DFT results

AgZn₃ (space group I4/mmm), constrained to the PdZn₃ lattice / HSE / density of states within about 0.2 eV of the Fermi level: 0.219 states/eV per atom
CoGe (space group Pnma), -3% biaxial strain in the (010) plane / GGA-PBEsol / density of states within about 0.2 eV of the Fermi level: 0.854 states/eV per atom / energy relative to the unstrained cell: 8.715 meV/atom / mean in-plane stress, positive in tension: -2.601 GPa
Zr2NbN (space group P63/mmc) / MS-PBEl / density of states within about 0.2 eV of the Fermi level: 0.906 states/eV per atom
TiGe (space group P6₃/mmc) / DFT-LDA / density of states within about 0.2 eV of the Fermi level: 0.269 states/eV per atom / mean Fermi velocity: 3.576 10⁵ m/s
AgRu₇ (space group P4/mmm) / HSE / density of states within about 0.2 eV of the Fermi level: 0.796 states/eV per atom
SnGe (space group F-43m), at 1 GPa / TM / density of states within about 0.2 eV of the Fermi level: 0.018 states/eV per atom
WC-type molybdenum mononitride (space group P6̄m2), applied [112̄0]–[0001] shear of +1.2% / DFT-LDA / density of states within about 0.2 eV of the Fermi level: 0.524 states/eV per atom / mean Fermi velocity: 6.430 10⁵ m/s / energy relative to the unstrained cell: 0.540 meV/atom / shear stress: 1.576 GPa
InPb (space group P4/mmm), constrained to the InSn lattice / GGA-PBEsol / density of states within about 0.2 eV of the Fermi level: 0.465 states/eV per atom / mean Fermi velocity: 11.63 10⁵ m/s
Sc₅Te (space group P4/mmm) / GGA-PBEsol (remark: doubtful: the average over energy may be far from the value at the Fermi level itself, and can even change the other way) / density of states within about 0.2 eV of the Fermi level: 1.455 states/eV per atom
Sr₂IrRuFe₂Ge₄ (space group C222) / LDA+SOC / density of states within about 0.2 eV of the Fermi level: 0.847 states/eV per atom / largest spin moment on one atom: 0.911 μB / largest orbital moment on one atom, in size: 0.019 μB
Si₃CGe₂ (space group I4̄m2) / HSE / density of states within about 0.2 eV of the Fermi level: 0.020 states/eV per atom
HfTi₂ (space group P6/mmm), constrained to the HfZr₂ lattice / r²SCAN / density of states within about 0.2 eV of the Fermi level: 0.979 states/eV per atom / mean Fermi velocity: 1.838 10⁵ m/s / Drude plasma energy (mean over directions): 1.553 eV / Drude plasma energy (in the basal plane): 1.595 eV / Drude plasma energy (along c): 1.464 eV / resistivity times mean free path, ρλ (mean over directions): 42.23 10⁻¹⁶ Ω m²
TiAgCu (space group I4mm) / WC / density of states within about 0.2 eV of the Fermi level: 0.608 states/eV per atom / mean Fermi velocity: 2.383 10⁵ m/s / spin polarisation near the Fermi level: 2.07 % / largest spin moment on one atom: 0.343 μB
Ba2MgIn3 (space group Cm) / HISS+SOC / density of states within about 0.2 eV of the Fermi level: 0.400 states/eV per atom
Ga₂Al₂AsSb₃ (space group P3m1) / GGA-PBEsol / density of states within about 0.2 eV of the Fermi level: 0.036 states/eV per atom / shear modulus (Hill average): 29.98 GPa / Young's modulus (Hill average): 76.15 GPa / elastic constant C11: 97.37 GPa / elastic constant C12: 37.19 GPa / elastic constant C13: 27.11 GPa
CaMgAu₂ (space group P4/mmm), applied [100]–[001] shear of +2.4% / MGGAC / density of states within about 0.2 eV of the Fermi level: 0.375 states/eV per atom / mean Fermi velocity: 8.593 10⁵ m/s